| formula | system | functional | remark | result |
|---|---|---|---|---|
| clean Ru(0001) | tricarbonyl(trimethylenemethane)ruthenium adsorbed on a full inhibitor layer of octylphosphonic acid (bound by OctPO3H2 → PC8H18O3* + ½ H2; 5.7 per nm²), 10 Pa gas pressure, 1.57 nm² cell | transition-state theory on optB88-vdW//r2SCAN+rVV10 | not checked against measurements; with estimated vibrations | log10(θ) at adsorption-desorption equilibrium for the intact molecule, 250 °C, reactions ignored -9.9 |
| clean Cu(111) | (cyclopentadienyl)tris(dimethylamido)hafnium adsorbed on a full inhibitor layer of octylphosphonic acid (bound by OctPO3H2 → PC8H18O3* + ½ H2; 5.4 per nm²), less one molecule per cell,, 10 Pa gas pressure, 1.48 nm² cell | transition-state theory on optB88-vdW//r2SCAN+rVV10 | not checked against measurements; the reference layer relaxed to a lower form; with estimated vibrations | log10(θ) at adsorption-desorption equilibrium for the intact molecule, 250 °C, reactions ignored -8.2 |
| OH-terminated amorphous Al2O3 (7.2 OH nm⁻²) | bis(2,4-dimethylpentadienyl)ruthenium adsorbed, 10 Pa gas pressure, 2.22 nm² cell | transition-state theory on ωB97M-V//r2SCAN+rVV10 | not checked against measurements; one patch of a glass that a learned potential made; the slab has a lower form | log10(θ) at adsorption-desorption equilibrium for the intact molecule, 250 °C, reactions ignored -3.0 |
| OH-terminated disordered RuO2 layer on Ru(0001) at 3.8 OH/nm², modelling native ruthenium oxide | MoCl5 adsorbed on a full inhibitor layer of 3-hexyne (bound by hexyne → C6H10*; 0.6 per nm²), 10 Pa gas pressure, 1.57 nm² cell | transition-state theory on r2SCAN+rVV10 | not checked against measurements; its electronic state is in doubt; one patch of a glass that a learned potential made; with estimated vibrations | log10(θ) at adsorption-desorption equilibrium for the intact molecule, 400 °C, reactions ignored 0.0 |
| (101) surface of α-cristobalite SiO2 with 4.9 single Si-OH groups per nm² | MoCl5 adsorbed on a full inhibitor layer of (dimethylamino)trimethylsilane (bound by SiMe3(NMe2) + H* → SiC3H9* + C2H7N; 2.5 per nm²), 10 Pa gas pressure, 1.63 nm² cell | transition-state theory on rev-vdW-DF2//r2SCAN+rVV10 | not checked against measurements; with estimated vibrations | log10(θ) at adsorption-desorption equilibrium for the intact molecule, 400 °C, reactions ignored -10.4 |
| uncovered cubic TaN(100) in a distorted form | tris(acetylacetonato)ruthenium adsorbed, 10 Pa gas pressure, 1.54 nm² cell | transition-state theory on r2SCAN+rVV10 | not checked against measurements; a structure isn't fully relaxed; crowded by its periodic images; the adsorbed molecule has a nearly broken bond; the ideal slab's distortion is peculiar to this cell | log10(θ) at adsorption-desorption equilibrium for the intact molecule, 250 °C, reactions ignored 0.0 |
| bare a-HfO2 | tetrakis(tert-butoxo)hafnium adsorbed, 10 Pa gas pressure, 1.19 nm² cell | transition-state theory on r2SCAN+rVV10 | crowded by its periodic images; one patch of a glass that a learned potential made | log10(θ) at adsorption-desorption equilibrium for the intact molecule, 250 °C, reactions ignored 0.0 |
| hydroxylated rutile SnO2(110), with 4.7 terminal OH and 4.7 bridging OH per nm² | tricarbonyl(trimethylenemethane)ruthenium adsorbed on a full inhibitor layer of (dimethylamino)trimethylsilane (bound by SiMe3(NMe2) + H* → SiC3H9* + C2H7N; 2.3 per nm²), 1.29 nm² cell, gas at 10 Pa | transition-state theory on HSE06-D3(BJ)//r2SCAN+rVV10 | not checked against measurements; sensitive to the slab's thickness; with estimated vibrations | log10(θ) at adsorption-desorption equilibrium for the intact molecule, 250 °C, reactions ignored -10.1 |
| clean (100) surface of TiN | bis(cyclopentadienyl)cobalt adsorbed, 10 Pa gas pressure, 1.16 nm² cell | transition-state theory on optB88-vdW//r2SCAN+rVV10 | not checked against measurements | log10(θ) at adsorption-desorption equilibrium for the intact molecule, 250 °C, reactions ignored -4.5 |
| clean Rh(111) | bis(ethylcyclopentadienyl)ruthenium adsorbed on a full inhibitor layer of butanethiol (bound by BuSH → C4H9S* + ½ H2; 7.0 per nm²), 10 Pa gas pressure, 0.99 nm² cell | transition-state theory on r2SCAN+rVV10 | not checked against measurements; r2SCAN+rVV10's magnetism here may be an artefact; with estimated vibrations | log10(θ) at adsorption-desorption equilibrium for the intact molecule, 250 °C, reactions ignored -9.3 |
| clean Pt(111) | bis(acetylacetonato)dicarbonylruthenium adsorbed, 10 Pa gas pressure, 1.67 nm² cell | transition-state theory on optB88-vdW//r2SCAN+rVV10 | not checked against measurements; its electronic state is in doubt; the adsorbed molecule has a nearly broken bond | log10(θ) at adsorption-desorption equilibrium for the intact molecule, 250 °C, reactions ignored 0.0 |
| 2×1 reconstruction of Si(100) with one NH2 and one H coadsorbed on each dimer and NH2 at the same end of every dimer in a row | tricarbonyl(trimethylenemethane)ruthenium adsorbed on a full inhibitor layer of butanethiol (bound by BuSH + NH2* → C4H9S* + NH3; 3.4 per nm²), 10 Pa gas pressure, 1.18 nm² cell | transition-state theory on r2SCAN+rVV10 | not checked against measurements; with estimated vibrations | log10(θ) at adsorption-desorption equilibrium for the intact molecule, 250 °C, reactions ignored -9.9 |
| Ge(100)-2×1:H, with a single H on every dimer atom | SiCl4 adsorbed, 10 Pa gas pressure, 1.28 nm² cell | transition-state theory on rev-vdW-DF2//r2SCAN+rVV10 | not checked against measurements | log10(θ) at adsorption-desorption equilibrium for the intact molecule, 250 °C, reactions ignored -9.7 |
| (2×1) oxygen-covered Mo(110) surface (½ ML in threefold sites) | bis(ethylcyclopentadienyl)ruthenium adsorbed on a full inhibitor layer of aniline (bound by aniline → C6H6N* + ½ H2; 3.9 per nm²), 10 Pa gas pressure, 1.82 nm² cell | transition-state theory on r2SCAN+rVV10 | not checked against measurements; with estimated vibrations | log10(θ) at adsorption-desorption equilibrium for the intact molecule, 250 °C, reactions ignored -8.4 |
| clean W(110) | tris(tert-butoxy)(hydroxy)silane adsorbed on a full inhibitor layer of (dimethylamino)trimethylsilane (bound by SiMe3(NMe2) → SiC5H14N* + ½ H2; 2.0 per nm²), less one molecule per cell,, 10 Pa gas pressure, 1.48 nm² cell | transition-state theory on r2SCAN+rVV10 | not checked against measurements; with estimated vibrations | log10(θ) at adsorption-desorption equilibrium for the intact molecule, 250 °C, reactions ignored -2.9 |
| β-Si3N4(0001) with 6.0 OH and 6.0 NH per nm², carrying the product of O-H* + Ru(EtCp)(dmpd) → O-Ru(EtCp)* + Hdmpd | H2 adsorbed, 10 Pa gas pressure, 1.50 nm² cell | transition-state theory on ωB97M-V//r2SCAN+rVV10 | not checked against measurements; includes a rearrangement of the surface; the reference surface relaxed to a lower form; the slab has a lower form | log10(θ) at adsorption-desorption equilibrium for the intact molecule, 250 °C, reactions ignored -6.0 |
| amorphous MoO3 with 4.1 × 10¹⁴ OH/cm² (model of Mo native oxide) | tetrakis(dimethylamido)hafnium adsorbed on a full inhibitor layer of pyridine (bound by pyridine → C5H4N* + H*; 2.0 per nm²), 10 Pa gas pressure, 1.46 nm² cell | transition-state theory on rev-vdW-DF2//r2SCAN+rVV10 | not checked against measurements; one patch of a glass that a learned potential made; with estimated vibrations | log10(θ) at adsorption-desorption equilibrium for the intact molecule, 250 °C, reactions ignored -7.2 |
| hydroxylated m-ZrO2(-111) surface (4.5 bridging OH/nm²) | tricarbonyl(trimethylenemethane)ruthenium adsorbed on a full inhibitor layer of ethanol (bound by EtOH + OH* → C2H5O* + H2O; 4.5 per nm²), 10 Pa gas pressure, 1.33 nm² cell | transition-state theory on r2SCAN+rVV10 | not checked against measurements; with estimated vibrations | log10(θ) at adsorption-desorption equilibrium for the intact molecule, 250 °C, reactions ignored -8.9 |
| uncovered WC(0001) terminated by W | MoF6 adsorbed, 10 Pa gas pressure, 0.88 nm² cell | transition-state theory on optB88-vdW//r2SCAN+rVV10 | not checked against measurements | log10(θ) at adsorption-desorption equilibrium for the intact molecule, 250 °C, reactions ignored 0.0 |